CdInAlSe3Te (space group P1, #1) (ε_[100] = +3.6%, uniaxial) was studied in r2SCAN, where its longest Al bond length in the first coordination shell equals 2.633 Å and its average transverse strain equals -1.212 %.

BaAu2Si2 (space group I4/mmm, #139) was studied in PBEsol, where its lowest ω_opt(Γ) (< 0 if imaginary) equals 48.17 cm⁻¹.

Within vdW-DF2, Rb2Na2Mg3ZnAs4 (space group Fmm2, #42) is found to have a ΔE_mix vs. P4mm RbNaMg2As2 and P4mm RbNaZn2As2 of -6.426 meV/atom.

LaHCl2 (space group R3m) was studied in PBEsol+D3 (remark: doubtful), where its CBM effective mass equals 1.94 m₀.

Within r2SCAN, CaC2N2SeS (space group P-1, #2) (remark: doubtful: it relaxed to a cell whose proportions differ from the given one's by over 8%) is found to have a CBM effective mass of 1.43 m₀.

Within PBEsol, BaTiV2O8 (space group P-3m1, #164) is found to have a polycrystalline shear modulus in the Voigt-Reuss-Hill approximation of 33.63 GPa, a modulus of elasticity (Hill average) of 87.90 GPa, a single-crystal elastic constant C11 of 149.2 GPa, a single-crystal elastic constant C12 of 76.11 GPa and a single-crystal elastic constant C13 of 39.42 GPa.

AgZn2AlSO3 (space group Cm, #8) was studied in LDA, where its ΔHf equals -1.6 eV atom⁻¹.

Sr2Li2HfSe5 (space group C2/m, #12) was studied in r2SCAN, where its polycrystalline transverse sound velocity equals 2.215 km s⁻¹ and its elastic Debye temperature θD equals 252.1 K.

Within HSEsol+SOC, WSiC2 (space group P63mc, #186) is found to have a theoretical band gap of 0.0 eV.

Within PBEsol, CdPbF6 (space group R-3, #148) (biaxially strained by +1.5% in the (0001) plane) is found to have a V/N of 17 Å³/atom.

Cs2Al2N2S (space group C2/m, #12) was studied in LDA (remark: doubtful), where its directionally averaged hole effective mass (harmonic mean) equals 0.904 m₀.

TiWS2Te2 (space group P-6m2) (+2% uniaxial strain along [11-20]) was studied in rVV10, where its largest on-site spin moment equals 0.203 μ_B, its strain energy equals 3.197 meV/atom and its σ (uniaxial, tension positive) equals 2.168 GPa.